Simulation summary

LaRhGe3 [I4mm] / mBEEF / density of states within about 0.2 eV of the Fermi level 0.305 states/eV per atom
TeO2 [Fdd2], +3% biaxial strain in the (001) plane, other dimensions held / PET-MAD-S 1.6 (machine-learned potential) / energy relative to the unstrained cell 11.00 meV/atom / mean in-plane stress, positive in tension 3.469 GPa
Ga4CdP4Se [R3m] / PET-OMAD-S (machine-learned potential) / shear modulus (Hill average) 38.54 GPa / Young's modulus (Hill average) 98.10 GPa / elastic constant C11 128.4 GPa / elastic constant C12 45.84 GPa / elastic constant C13 37.02 GPa / elastic constant C33 151.1 GPa
Al2GaAs2P [I-4m2] / PBEsol / hole mass (harmonic mean over directions) 0.228 m_e / shear modulus (Hill average) 42.92 GPa / Young's modulus (Hill average) 108.3 GPa / elastic constant C11 142.1 GPa / elastic constant C12 30.49 GPa
MoWN [P4/nmm] / SG4 / energy of formation -0.2 eV per atom
RuGa2 [Fddd] / r2SCAN / volume 14 Å³ per atom
VWC2 [Amm2] / PBEsol+DMFT / largest lasting moment of a d shell in the paramagnet 0.270 μB / largest instantaneous moment of a d shell 1.749 μB / mass enhancement of the quasiparticles 1.198
Ag2AuSc [P4mm] / LDA / energy of formation -0.4 eV per atom